compound  space group  functional  magnetization M [μ_B/atom]
LiCuInI3  Cmcm, No. 63  vdW-DF3-opt2  0.00
Sc4Zr5  P6/mmm, No. 191  DFT-r2SCAN  0.00
L12 TaIr3  -  DFT-r2SCAN  0.00
Mo5B6  Cmmm, No. 65  DFT-r2SCAN  0.00
B2 CaTe  -  r²SCAN+rVV10  0.00
Ba(IO3)2·H2O  P-1, No. 2  r²SCAN+rVV10  0.00
ScMgRuSb  F-43m, No. 216  DFT-r2SCAN  0.00
MgPtTeO6  P-31c  DFT-HSE06  0.00
Po2Te3  P3121  r²SCAN+rVV10  0.00
Pt5Si3  Fmmm, No. 69  DFT-r2SCAN  0.00
Co2Al4O9  P-3c1  DFT-r2SCAN  0.00
ZrTaCN  P4/nmm, No. 129  DFT-r2SCAN  0.00
Cr5B3  I4/mcm, No. 140  DFT-r2SCAN  0.00
Lu2SiO5  P21/c, No. 14  DFT-r2SCAN  0.00
NaLiTe  P4/nmm, No. 129  DFT-HSE06  0.00
TiSb2S5  C2/m, No. 12  r²SCAN+D4  0.00